{"compound": "gaseous molybdenum hexafluoride (MoF6)", "system": "F atom (bonded to Mo; one of 6 alike), isolated molecule", "method": "r²SCAN on r²SCAN+rVV10 geometries", "net Bader charge of the fluorine atom in the ground state [e]": -0.54, "q_Bader(F) with the core hole (hole charge included) [e]": 0.07}
{"compound": "hafnium zirconate", "space_group": "Pc", "system": "F_O-V_Zr associate, polar orthorhombic phase, Hf and Zr in alternate (001) planes, charge -1, on the O site with 2 Hf at 2.04 to 2.13 Å and 1 Zr at 2.17 Å, atom: F with 2 Hf at 2.06 to 2.13 Å and 3 O at 2.61 to 2.66 Å, part of the defect", "method": "DFT (r2SCAN)", "net Bader charge on F in the ground state [e]": -0.76}
{"compound": "bare Mo(110) slab", "system": "F atom (bonded to Hf, and to Mo of the surface; one of 3 alike) of intact adsorbed HfF4, coverage 0.89 per nm²", "method": "r²SCAN on r²SCAN+rVV10 geometries", "net Bader charge of the fluorine atom in the ground state [e]": -0.75, "q_Bader(F) with the core hole (hole charge included) [e]": -0.05, "Bader electrons gained by the adsorbate upon core-hole creation (overestimates the charge transfer)": 0.54}
{"compound": "α-cristobalite SiO2(101) with 4.9 single silanols per nm²", "system": "F atom (in a molecule with no bond to the surface; bonded to H; accepting 2 H bonds from O, donating an H bond to O) of intact adsorbed HF, coverage 0.61 per nm²", "method": "r²SCAN on r²SCAN+rVV10 geometries", "net Bader charge of the fluorine atom in the ground state [e]": -0.82, "q_Bader(F) with the core hole (hole charge included) [e]": -0.01, "Bader electrons gained by the adsorbate upon core-hole creation (overestimates the charge transfer)": 0.15}
{"compound": "wolfram", "space_group": "Im3̄m", "system": "F–vacancy complex, F next to 5 W", "method": "DFT (r2SCAN)", "Bader charge on F [e]": -0.79, "F Bader volume [Å3]": 9.0}
{"compound": "zirconium mononitride", "space_group": "Fm3̄m", "system": "V_Zr–F complex, F next to 3 Zr and 4 N", "method": "DFT (r2SCAN)", "Bader charge on F [e]": -0.76, "F Bader volume [Å3]": 9.6}
{"compound": "Si(100)-(2×1), with one H on each dimer atom", "system": "F atom (in C5H6F3O2; bonded to C; one of 3 alike) of reacted trifluoroacetylacetone (enol) (turned into C5H6F3O2 (with H from the slab, on Si)), coverage 0.85 per nm²", "method": "r²SCAN on r²SCAN+rVV10 geometries", "remark": "other products may be lower", "net Bader charge of the fluorine atom in the ground state [e]": -0.68, "q_Bader(F) with the core hole (hole charge included) [e]": 0.05, "Bader electrons gained by the adsorbate upon core-hole creation (overestimates the charge transfer)": 0.07}
{"compound": "bare RuAl(110)", "system": "F atom (in F3Si; bonded to Si, and to Ru of the surface) of reacted SiF4 (split into F3Si (on Ru) and F (on Al and Ru)), coverage 1.00 per nm²", "method": "r²SCAN on r²SCAN+rVV10 geometries", "remark": "other products may be lower", "net Bader charge of the fluorine atom in the ground state [e]": -0.84, "q_Bader(F) with the core hole (hole charge included) [e]": -0.08, "Bader electrons gained by the adsorbate upon core-hole creation (overestimates the charge transfer)": 0.60}